Simulation summary

single O atom on free-standing 1L h-BN with a four-atom vacancy of one B plus its three first neighbours by r2SCAN+rVV10 (remark: r2SCAN+rVV10 missed the one such barrier measured; the atom falls into the opening, which then holds it; leaving the opening costs more) => activation energy for crossing the sheet from the site where it lands 0.00 eV
α-In2Se3-type monolayer of Ga2S2Se (S-Ga-Se-Ga-S from the bottom), in a form with sixfold metals and the middle anion off-centre, on its own relaxed lattice by GGA-PBEsol (remark: not checked against measurements) => energy relative to the polar form 51.33 meV per 5-atom cell
product complex of the gas-phase abstraction Sc(N(CH3)2)3 + NH2 → Sc(CH3NCH2)(N(CH3)2)2 + NH3, doublet by PW6B95-D3(BJ)//ωB97X-D3(BJ) (remark: not checked against measurements) => enthalpy at 298 K with respect to the infinitely separated reactants -199.9 kJ/mol
amorphous In-Zn mixed oxide with a molar In-to-Zn ratio of 1:3, Zn atom (bonded to 4 O; 3.29 Å from the defect) at two interstitial H from a split H2 (charge 0; as one H on metal and a hydroxyl; the metals nearest to either H are Zn at 1.6 Å, Zn at 1.7 Å, Zn at 2.5 Å, Zn at 2.5 Å and In at 2.7 Å) by r2SCAN meta-GGA (remark: not checked against measurements; a learned potential made the glass; includes a lasting rearrangement of the glass; with the core hole its sign may differ) => Zn 1s binding energy shift without final-state effects, relative to the Zn average in the defect-free film -0.29 eV, change in the atom's initial-state Zn 1s binding energy on introducing the defect 0.00 eV
hydrogen interstitial close to the amorphous La2O3/amorphous SiO2 interface, 5.3 Å into the amorphous La2O3 from interface 2, bonded to 1 O at charge +1, bonded to 3 La at charge -1 by HISS (remark: one site in one model; a metastable level in HSE06; the H stays a proton, with its electrons on the stack's own atoms; not converged with the cell's size; the same calculation in HSE06 missed its lab check) => (+1/0) charge transition level above the a-La2O3 VBM 4.72 eV, (0/-1) charge transition level above the a-La2O3 VBM 2.84 eV
amorphous HfO2 bearing 6.7 fluorine atoms per square nanometer, Cl atom (in Cl5Si2; bonded to Si, and to Hf of the surface) of reacted Si2Cl6 (split into Cl5FSi2 (with F from the slab, on Hf) and Cl (on Hf)), coverage 0.84 per nm² by PBEsol ΔSCF on r2SCAN+rVV10 geometries (remark: its lab check passed, but had no case like this; one small patch, and a learned potential made the glass; the surface is metastable, as it has a lower form; other products may be lower) => Cl 2p3/2 core ionization energy (relative to the vacuum level of the surface with no adsorbate, calibrated using one experimental peak) 206.38 eV
the reaction Zn(C2H5)* + PtF6* → Zn(C2H5)F* + PtF5* on Pt(111) by harmonic transition-state theory on r2SCAN+rVV10//rev-vdW-DF2 (remark: the same calculation in rev-vdW-DF2 missed its lab check on barriers; the path may rise further; only an estimate, as no saddle converged; further bonds break past the saddle) => log10 of the backward rate constant in site⁻¹ s⁻¹ at 300 °C and unit coverages 6.3
(101) face of alpha-cristobalite SiO2 carrying 4.9 hydroxyls per square nanometre as single silanols, surface O atom (bonded to Si, and to V of the adsorbate; level with the adsorbate-free surface's top heavy atom) beside the adsorbed product of the step O-VOCl2* + H → O-VOCl* + HCl (earlier: VOCl3 binds at O-H and loses Cl as HCl), coverage 0.61 per nm² by r2SCAN ΔSCF on r2SCAN+rVV10 geometries (remark: its lab check passed, but had no case like this; the product may have lower forms) => O 1s core ionization energy (relative to the vacuum level of the surface with no adsorbate, calibrated using one experimental peak) 536.95 eV, O 1s core-level shift with respect to the substrate line -1.02 eV, initial-state contribution to the O 1s core-level shift relative to the substrate peak -0.26 eV, final-state contribution to the O 1s core-level shift relative to the substrate peak -0.76 eV
CFO on the (0001) surface of ruthenium precovered with 9.8 oxygen atoms per nm², 1.02 nm² cell by RPBE//rev-vdW-DF2 (remark: the same calculation in rev-vdW-DF2 missed its lab check on clean surfaces; an adsorbed state may be short-lived) => ΔΔE_ads vs. clean surface (positive = weaker binding) 0.84 eV
amorphous 1:1:2 indium-gallium-zinc oxide, Ga atom (bonded to 4 O; 3.63 Å from the defect) at interstitial H (charge -1; as H on metal; nearest metals Zn at 1.7 Å, In at 2.0 Å, In at 2.8 Å, Zn at 3.1 Å and Ga at 3.4 Å) by r2SCAN meta-GGA (remark: such values missed their lab check; a learned potential made the glass; usually not the lowest form at this charge) => C_Q(⁷¹Ga) 17.3 MHz, EFG asymmetry parameter η 0.34
added Ni atom in a-SiCN:H (H content 21 at.%), charge 0, mean over cells by PBEsol on r2SCAN geometries (remark: not checked against measurements; the glass is a bond-switching model; the guest binds to a flaw of the glass in some cells) => migration energy barrier to a distance of 10 Å, referenced to the lowest site 2.16 eV
gas-phase metathesis reaction Zr(N(CH3)2)4 + Si2H6 ⟶ ZrH(N(CH3)2)3 + CH3N(CH3)SiH2SiH3 by PW6B95-D3(BJ)//ωB97X-D3(BJ) (remark: not checked against measurements) => 298 K reaction enthalpy 53.4 kJ/mol